Crystal & Symmetry & Functional & Remark & Result \\
\hline
NaRa$_{2}$O$_{6}$Br & Fm$\bar{3}$m & r²SCAN+D3(BJ) & doubtful & hole eff. mass (directional harmonic avg.) 2.771 m_e \\
Zn3Hg3Se2S4 & Cm & DFT (r2SCAN) & - & hole eff. mass (directional harmonic avg.) 0.241 m_e \\
calcium mercury selenide CaHgSe$_{2}$ & R$\bar{3}$m & GLLB-SC & - & hole eff. mass (directional harmonic avg.) 0.463 m_e \\
ErLuV2O8 & I-4 & hybrid DFT (HSE06) & - & hole eff. mass (directional harmonic avg.) 2.316 m_e; largest single-site spin moment (m$_{max}$) 2.977 μB \\